L12 Pt₃In, (001) in-plane biaxial strain of -1% / DFT-LDA / density of states within about 0.2 eV of the Fermi level 0.710 states/eV per atom / mean Fermi velocity 4.098 10⁵ m/s / energy relative to the unstrained cell 2.804 meV/atom / mean in-plane stress, positive in tension -2.805 GPa
intermetallic AgMo (Cmme, #67) / revPBE / density of states within about 0.2 eV of the Fermi level 0.608 states/eV per atom / mean Fermi velocity 5.564 10⁵ m/s
SiRuGe (P4/nmm, #129) / r2SCAN meta-GGA / lowest optical phonon at the zone centre (negative if imaginary) 116.5 cm⁻¹
AlB₂As₃ (I4̄m2, #119) / r2SCAN meta-GGA / volume 16.6 Å³ per atom